Formula  Case  Method  Remark  ¹⁷O quadrupole coupling constant (C_Q) [MHz]
amorphous mixed oxide of indium, gallium and zinc in the atomic proportions 2:1:1  O atom (bonded to 2 In and 1 Zn; to 3 In and 1 Zn without the defect; 2.74 Å from the defect) at an O vacancy holding one H (charge -1; as H on metal; the missing O was bonded to 3 In and 1 Zn; nearest metals Zn at 1.7 Å, In at 1.9 Å, In at 2.0 Å, In at 2.4 Å and Ga at 3.7 Å)  LAK on r2SCAN geometries  such values missed their lab check; a learned potential made the glass; it may ionize in a larger cell; metals trap two of the electrons, and in HSE06 such forms are almost never as stable as charge +1  4.59